First-principles data

α-Ga5Fe6, (11-1) slab, terminated by half a plane of Fe, with Ga beneath | DFT-r2SCAN | change in distance of the outermost Fe atoms from the slab midplane on relaxation -0.06 Å
cubic InY3O (space group Pm-3m), (110) slab, YInO-terminated, with 2 Y beneath | DFT-r2SCAN | WF 3.04 eV
BiMnO(AsO4) (space group P-1), (001) surface, ending in half a plane of O over Mn, from the bulk band edges | r2SCAN+U | E_vac − E_VBM 6.09 eV
4H-germanium (space group P63/mmc), H_i defect, in the growth that favours it most | r2SCAN with HSE06 band edges | formation energy (charge +1, Fermi level at VBM) 1.98 eV | formation energy (charge -1, Fermi level at VBM) 2.37 eV
trigonal Bi2Sr2S5 (space group P-3m1) | r2SCAN+rVV10 | minimum Bi–S interatomic distance 2.74 Å | minimum Sr–S interatomic distance 2.96 Å
cubic Ne (neon) (space group Fm-3m), diffusion of interstitial Ne, path: the easiest | HSE06 on a learned potential's paths | E_m 0.02 eV
PdTe5 (space group P2/m), (001) surface, ending in half a plane of Te over Te and Te | r2SCAN+rVV10 | change in distance of the outermost Te atoms from the slab midplane on relaxation -0.31 Å
rhombohedral ordered Hg0.5Cd0.5Te0.5Se0.5 (space group R3m), H_i defect, in the growth that favours it most | r2SCAN+rVV10 with HSE06 band edges | formation energy with the Fermi level at midgap 1.21 eV